CoNi2Al3 (P-3m1) / DFT-PBEsol / average DOS within approximately ±0.2 eV of the Fermi level: 0.650 states/eV per atom / direction-averaged ωp: 5.620 eV / basal-plane Drude plasma energy ħω_p: 5.559 eV / intraband plasma frequency ωp (E ∥ c): 5.741 eV / ⟨ρλ⟩ (orientational average): 7.927 10⁻¹⁶ Ω m² / (ρλ)_ab: 8.093 10⁻¹⁶ Ω m²